formula & symmetry & case & functional & remark & surface formation energy [J/m2] \\
\hline
Cu2HfSSe2 & C2/m & (001) surface, 6.6 Å film & r2SCAN+D3(BJ) & doubtful: it includes the strain energy of another functional's geometry & 0.6 \\
tetragonal ZrMnGe$_2$ & P4/nmm, no. 129 & (100) facet, 11.2 Å thick film & DFT (PBEsol) & - & 2.0 \\
cubic SrCaSi & F$\bar{4}$3m, no. 216 & (110) facet, 5.2 Å thick film & HSE06 hybrid DFT & - & 0.6 \\
tetragonal CaRhSb$_2$ & P4/nmm, no. 129 & (100) facet, 8.6 Å thick film & DFT (PBEsol) & - & 0.7 \\
Sr2Sb2Te & I4/mmm & (101) surface, 4.2 Å film & SevenNet-l3i5 (machine-learned potential) & - & 0.2 \\
rhombohedral Sc$_2$InS & R3m, no. 160 & (11$\bar{2}$0) facet, 3.5 Å thick film & vdW-DF3-opt2 & - & 1.2 \\
orthorhombic Ag$_3$GaAl$_2$ & Pmmn, no. 59 & (010) facet, 17.5 Å thick film & DFT-LDA & doubtful: it includes the strain energy of another functional's geometry & 1.1 \\
orthorhombic Au$_3$Al$_2$ & Pnma, no. 62 & (100) facet, 6.0 Å thick film & r2SCAN meta-GGA & - & 1.0 \\
tetragonal MnCo$_5$ & P4/mmm, no. 123 & (110) facet, 10.3 Å thick film & r2SCAN meta-GGA & doubtful: it includes the strain energy of another functional's geometry & 1.8 \\
TiAu2Zn2 & Cmcm & (010) surface, 8.6 Å film & r2SCAN+SOC & - & 1.2 \\
cubic LaN$_2$ & Fm$\bar{3}$m, no. 225 & (110) facet, 8.1 Å thick film & MS-PBEl & doubtful: it includes the strain energy of another functional's geometry & -2.1 \\
monoclinic Y$_3$CoTe & P2$_1$/m, no. 11 & (110) facet, 13.8 Å thick film & MACE-MPA-0 (machine-learned potential) & - & 0.9 \\
orthorhombic MnZn$_2$N$_3$ & Cmc2$_1$, no. 36 & (100) facet, 9.4 Å thick film & r2SCAN meta-GGA & not the ground state & 1.2 \\
hexagonal Sc$_6$Sn$_2$Si & P$\bar{6}$2m, no. 189 & (10$\bar{1}$0) facet, 19.9 Å thick film & DFT-LDA & doubtful: it includes the strain energy of another functional's geometry & 1.5 \\
Nb2W2Mo & Fmm2 & (110) surface, 6.5 Å film & AM05 & doubtful: it includes the strain energy of another functional's geometry & 3.5 \\
Be2ZnSe3 & Cc & (010) surface, 5.6 Å film & optB86b-vdW & doubtful: it includes the strain energy of another functional's geometry & 0.7 \\